Computed values

Nb$_{2}$Co$_{2}$GaSb in #122 was studied in r2SCAN (remark: signs depend on the cell's orientation), where its piezoelectric stress coefficient e$_{14}$ equals 1.00 C m⁻² and its piezoelectric stress coefficient e$_{36}$ equals 1.03 C m⁻².
NiGeS in #29 was studied in r2SCAN (remark: signs depend on the cell's orientation), where its piezoelectric stress coefficient e$_{15}$ equals -0.03 C m⁻², its piezoelectric stress coefficient e$_{24}$ equals -0.16 C m⁻², its piezoelectric stress coefficient e$_{31}$ equals -0.40 C m⁻², its piezoelectric stress coefficient e$_{32}$ equals -0.06 C m⁻² and its piezoelectric stress coefficient e$_{33}$ equals 0.06 C m⁻².
AgInGeSe$_{4}$ in #82 was studied in r2SCAN+rVV10 and r2SCAN (remark: signs depend on the cell's orientation), where its piezoelectric stress coefficient e$_{14}$ equals -0.17 C m⁻², its piezoelectric stress coefficient e$_{15}$ equals -0.03 C m⁻², its piezoelectric stress coefficient e$_{31}$ equals 0.11 C m⁻² and its piezoelectric stress coefficient e$_{36}$ equals -0.24 C m⁻².
CuGaGeTe$_{4}$ in #82 was studied in r2SCAN+rVV10 and r2SCAN (remark: signs depend on the cell's orientation), where its piezoelectric stress coefficient e$_{14}$ equals -0.04 C m⁻², its piezoelectric stress coefficient e$_{15}$ equals 0.17 C m⁻², its piezoelectric stress coefficient e$_{31}$ equals 0.12 C m⁻² and its piezoelectric stress coefficient e$_{36}$ equals -0.11 C m⁻².
Within r2SCAN+rVV10 and r2SCAN, β-mercury diiodate (remark: signs depend on the cell's orientation) is found to have a piezoelectric stress coefficient e$_{14}$ of -0.04 C m⁻², a piezoelectric stress coefficient e$_{16}$ of 0.05 C m⁻², a piezoelectric stress coefficient e$_{21}$ of 0.64 C m⁻², a piezoelectric stress coefficient e$_{22}$ of 0.59 C m⁻², a piezoelectric stress coefficient e$_{23}$ of 0.35 C m⁻² and a piezoelectric stress coefficient e$_{25}$ of -0.15 C m⁻².
Within r2SCAN+rVV10 and r2SCAN, SbP$_{5}$ in #8 (remark: signs depend on the cell's orientation) is found to have a piezoelectric stress coefficient e$_{11}$ of -0.54 C m⁻², a piezoelectric stress coefficient e$_{12}$ of -0.15 C m⁻², a piezoelectric stress coefficient e$_{13}$ of 0.00 C m⁻², a piezoelectric stress coefficient e$_{15}$ of -0.01 C m⁻², a piezoelectric stress coefficient e$_{24}$ of -0.01 C m⁻² and a piezoelectric stress coefficient e$_{26}$ of -0.06 C m⁻².
barium hexagallate in #186 was studied in r2SCAN (remark: signs depend on the cell's orientation), where its piezoelectric stress coefficient e$_{15}$ equals -0.04 C m⁻², its piezoelectric stress coefficient e$_{31}$ equals 0.06 C m⁻² and its piezoelectric stress coefficient e$_{33}$ equals 0.91 C m⁻².
MnFeTi$_{2}$O$_{6}$ in #1 was studied in PBEsol+U (remark: signs depend on the cell's orientation), where its piezoelectric stress coefficient e$_{21}$ equals 0.03 C m⁻², its piezoelectric stress coefficient e$_{22}$ equals -0.10 C m⁻², its piezoelectric stress coefficient e$_{23}$ equals 0.07 C m⁻², its piezoelectric stress coefficient e$_{24}$ equals -0.16 C m⁻², its piezoelectric stress coefficient e$_{25}$ equals -0.12 C m⁻² and its piezoelectric stress coefficient e$_{26}$ equals -0.20 C m⁻².